Compound  Symmetry  Functional  Result
Ti<sub>4</sub>RhC<sub>2</sub>S  P-6m2, No. 187  r2SCAN  wavelength of the reflectance dip 440 nm; minimum reflectance of the dip 44 %
MgPdZn2Ga  Cmcm  r2SCAN  interband part of Im ε(ω) at a photon energy of 0.5 eV 41; interband part of Im ε(ω) at a photon energy of 0.75 eV 37; interband part of Im ε(ω) at a photon energy of 1 eV 38; interband part of Im ε(ω) at a photon energy of 1.25 eV 36; interband part of Im ε(ω) at a photon energy of 1.5 eV 25; interband part of Im ε(ω) at a photon energy of 2 eV 26